Calculated properties

When the 99Ru Mössbauer parameters of BaRuRhP2 (space group I-4m2) is calculated with r2SCAN meta-GGA, the Ru isomer shift relative to Ru metal is -0.38 mm/s, the Mössbauer quadrupole coupling of ruthenium is 0.11 mm/s, the Vzz(Ru) is 1.41 ×10²¹ V/m² and the η of the EFG at Ru is 0.00.
When the 99Ru Mössbauer parameters of Ni3RuPt12 (space group P4/mmm) is calculated with r2SCAN meta-GGA, the Ru isomer shift relative to Ru metal is -0.44 mm/s and the Mössbauer quadrupole coupling of ruthenium is 0.01 mm/s.
When the 99Ru Mössbauer parameters of CaCu3Mn3RuO12 (space group R-3) is calculated with r2SCAN meta-GGA, the Ru isomer shift relative to Ru metal is -0.12 mm/s, the Mössbauer quadrupole coupling of ruthenium is 0.19 mm/s, the Vzz(Ru) is 2.45 ×10²¹ V/m² and the η of the EFG at Ru is 0.00.
We ran r2SCAN+rVV10 on the 99Ru Mössbauer parameters of TlRuO4Cl (space group C2/m) and found that its Ru isomer shift relative to Ru metal is 0.68 mm/s, its Mössbauer quadrupole coupling of ruthenium is -1.14 mm/s, its Vzz(Ru) is -14.7 ×10²¹ V/m² and its η of the EFG at Ru is 0.61.